Calculated properties

| Crystal | Space group | Method | Result |
|---|---|---|---|
| RhFe2Ta | P4/mmm | r2SCAN meta-GGA | average volume of tantalum atoms by Bader partitioning 13.2 Å^3; average volume of iron atoms by Bader partitioning 12.0 Å^3; average volume of rhodium atoms by Bader partitioning 17.1 Å^3 |
| BaMn2Bi2 | I4/mmm | r2SCAN+rVV10 | average volume of barium atoms by Bader partitioning 29.8 Å^3; average volume of manganese atoms by Bader partitioning 17.3 Å^3; average volume of bismuth atoms by Bader partitioning 41.1 Å^3 |
| La2RuZn3 | R-3m | r2SCAN meta-GGA | average volume of lanthanum atoms by Bader partitioning 21.7 Å^3; average volume of ruthenium atoms by Bader partitioning 22.4 Å^3; average volume of zinc atoms by Bader partitioning 17.6 Å^3 |
| Na11Zn2O8 | Pmm2 | r2SCAN meta-GGA | average volume of sodium atoms by Bader partitioning 9.1 Å^3; average volume of zinc atoms by Bader partitioning 12.8 Å^3; average volume of oxygen atoms by Bader partitioning 20.5 Å^3 |
| TiZr4Hf3N8 | R-3m | r2SCAN meta-GGA | average volume of hafnium atoms by Bader partitioning 10.7 Å^3; average volume of zirconium atoms by Bader partitioning 11.6 Å^3; average volume of titanium atoms by Bader partitioning 8.6 Å^3; average volume of nitrogen atoms by Bader partitioning 12.3 Å^3 |
| InNi5BaP2 | P4/mmm | r2SCAN meta-GGA | average volume of barium atoms by Bader partitioning 25.4 Å^3; average volume of nickel atoms by Bader partitioning 12.5 Å^3; average volume of indium atoms by Bader partitioning 15.1 Å^3; average volume of phosphorus atoms by Bader partitioning 19.9 Å^3 |
| Sr4SbAs2 | I-42d | r2SCAN+rVV10 | average volume of strontium atoms by Bader partitioning 20.8 Å^3; average volume of antimony atoms by Bader partitioning 50.2 Å^3; average volume of arsenic atoms by Bader partitioning 44.0 Å^3 |
| GaSc6As2S3 | C2/m | r2SCAN meta-GGA | average volume of scandium atoms by Bader partitioning 11.1 Å^3; average volume of gallium atoms by Bader partitioning 28.7 Å^3; average volume of arsenic atoms by Bader partitioning 28.8 Å^3; average volume of sulfur atoms by Bader partitioning 26.0 Å^3 |
| RuMoTi2 | P4/mmm | r2SCAN meta-GGA | average volume of titanium atoms by Bader partitioning 9.8 Å^3; average volume of molybdenum atoms by Bader partitioning 20.2 Å^3; average volume of ruthenium atoms by Bader partitioning 20.4 Å^3 |
| Cr5V6Si | Immm | r2SCAN meta-GGA | average volume of vanadium atoms by Bader partitioning 11.1 Å^3; average volume of chromium atoms by Bader partitioning 13.5 Å^3; average volume of silicon atoms by Bader partitioning 17.2 Å^3 |
| IrLa3Se2 | Fddd | r2SCAN+rVV10 | average volume of lanthanum atoms by Bader partitioning 22.6 Å^3; average volume of iridium atoms by Bader partitioning 33.9 Å^3; average volume of selenium atoms by Bader partitioning 33.5 Å^3 |
| CuLaAs2 | Fmm2 | r2SCAN meta-GGA | average volume of lanthanum atoms by Bader partitioning 21.4 Å^3; average volume of copper atoms by Bader partitioning 13.3 Å^3; average volume of arsenic atoms by Bader partitioning 24.6 Å^3 |
| BaIrSbO6 | P312 | r2SCAN meta-GGA | average volume of barium atoms by Bader partitioning 26.1 Å^3; average volume of iridium atoms by Bader partitioning 11.7 Å^3; average volume of antimony atoms by Bader partitioning 9.4 Å^3; average volume of oxygen atoms by Bader partitioning 15.4 Å^3 |
| Cs2N2Br | C2/m | r2SCAN+rVV10 | average volume of cesium atoms by Bader partitioning 39.8 Å^3; average volume of nitrogen atoms by Bader partitioning 19.7 Å^3; average volume of bromine atoms by Bader partitioning 47.7 Å^3 |
| manganese(II) perrhenate | C2/m | r2SCAN+U+rVV10 | average volume of manganese atoms by Bader partitioning 9.7 Å^3; average volume of rhenium atoms by Bader partitioning 11.2 Å^3; average volume of oxygen atoms by Bader partitioning 15.9 Å^3 |
| La3PSe2 | C2/c | r2SCAN+rVV10 | average volume of lanthanum atoms by Bader partitioning 23.0 Å^3; average volume of phosphorus atoms by Bader partitioning 32.6 Å^3; average volume of selenium atoms by Bader partitioning 32.9 Å^3 |
| Sn6FeY2 | Cmmm | r2SCAN meta-GGA | average volume of yttrium atoms by Bader partitioning 17.4 Å^3; average volume of iron atoms by Bader partitioning 14.8 Å^3; average volume of tin atoms by Bader partitioning 29.0 Å^3 |
| Zn2Ag5Mg2 | P-6m2 | r2SCAN meta-GGA | average volume of magnesium atoms by Bader partitioning 6.1 Å^3; average volume of silver atoms by Bader partitioning 21.5 Å^3; average volume of zinc atoms by Bader partitioning 16.4 Å^3 |
| Al3Y9N2 | P-3m1 | r2SCAN meta-GGA | average volume of yttrium atoms by Bader partitioning 18.8 Å^3; average volume of aluminum atoms by Bader partitioning 41.4 Å^3; average volume of nitrogen atoms by Bader partitioning 15.3 Å^3 |
| Cr2Pd8Si | Immm | r2SCAN meta-GGA | average volume of chromium atoms by Bader partitioning 10.9 Å^3; average volume of palladium atoms by Bader partitioning 16.8 Å^3; average volume of silicon atoms by Bader partitioning 9.0 Å^3 |
| Sc2YS3 | Immm | r2SCAN meta-GGA | average volume of yttrium atoms by Bader partitioning 14.6 Å^3; average volume of scandium atoms by Bader partitioning 11.1 Å^3; average volume of sulfur atoms by Bader partitioning 25.5 Å^3 |
| ZrTi2Pd4As4 | Pm | r2SCAN meta-GGA | average volume of zirconium atoms by Bader partitioning 13.7 Å^3; average volume of titanium atoms by Bader partitioning 10.7 Å^3; average volume of palladium atoms by Bader partitioning 18.0 Å^3; average volume of arsenic atoms by Bader partitioning 20.5 Å^3 |
| Zr6PtSb2 | P-62m | r2SCAN meta-GGA | average volume of zirconium atoms by Bader partitioning 17.9 Å^3; average volume of platinum atoms by Bader partitioning 28.6 Å^3; average volume of antimony atoms by Bader partitioning 31.2 Å^3 |
| Ga4PtCa | Cmcm | r2SCAN meta-GGA | average volume of calcium atoms by Bader partitioning 13.4 Å^3; average volume of platinum atoms by Bader partitioning 24.0 Å^3; average volume of gallium atoms by Bader partitioning 18.3 Å^3 |